{"compound": "trigonal ScYRb2S4", "space_group": "P-3m1", "system": "fixed Cs2YScS4 cell", "method": "G0W0+BSE", "Eb (lowest direct exciton) [eV]": 0.656, "lowest bright exciton energy [eV]": 3.668, "refractive index at 589 nm including excitonic effects": 2.259}